First-principles data

We ran r2SCAN on Nb4O5 (#137) and found that its electron effective mass is 2.70 m_0.

When Sc5Zr (#189) is calculated with r2SCAN, the local magnetic moment on Zr is 0.19 μB.

We ran r²SCAN+rVV10 on Ba2InPbP (P21/m) and found that its principal EFG component Vzz at the In site is 21.0 ×10²¹ V/m², its In quadrupolar asymmetry parameter ηQ is 0.34, its magnitude of e²qQ/h at the In site is 391 MHz, its In NQR frequency ν_NQR (highest line) is 64.6 MHz, its principal EFG component Vzz at the Pb site is -20.8 ×10²¹ V/m² and its Pb quadrupolar asymmetry parameter ηQ is 0.47.

We ran r²SCAN+rVV10 on Tl8HgO4 (#12) and found that its shortest Tl–O bond length is 2.48 angstrom and its shortest Tl–Hg bond length is 3.24 angstrom.

When Cr2Rh3Ir3 (#187) is calculated with r2SCAN, the C11 is 502 GPa, the C12 is 165 GPa, the C13 is 144 GPa, the C33 is 493 GPa and the C44 is 100 GPa.

We ran r2SCAN on Th2TlH4 (#140) and found that its partial DOS of Th 6d states at EF per eV and Th atom is 0.26, its partial DOS of Th 5f states at EF per eV and Th atom is 0.21, its partial DOS of Tl 6s states at EF per eV and Tl atom is 0.019, its partial DOS of Tl 6p states at EF per eV and Tl atom is 0.23 and its partial DOS of H 1s states at EF per eV and H atom is 0.011.

When C13H5ClO9Ru3 (#2) is calculated with r²SCAN+rVV10, the volume is 14 A^3/atom.

When C24H16Cl4Hg2N6 (#2) is calculated with r²SCAN+rVV10, the formation energy per atom is 0.0 eV/atom.

When Pd4Zn (#43) is calculated with r2SCAN, the Pd 4d PDOS per atom integrated over occupied states is 9.4, the palladium 4d band centre (filled states only, Fermi level at zero) is -2.44 eV, the Zn 3d PDOS per atom integrated over occupied states is 10 and the zinc 3d band centre (filled states only, Fermi level at zero) is -6.85 eV.

When InIBr (#5) is calculated with r²SCAN+rVV10 shifted to the HSE06 gap, the n∞ is 2.12, the optical dielectric constant is 4.51, the refractive index at a wavelength of 589 nm is 2.25, the long-wavelength Δn is 0.034, the birefringence value (Δn) at λ = 589 nm is 0.035 and the νd is 11.

We ran r2SCAN on Sr2AgAuO4 (#12) and found that its volume is 16 A^3/atom.

We ran r2SCAN on MoPd8Pt2 (#2) and found that its volume is 15 A^3/atom.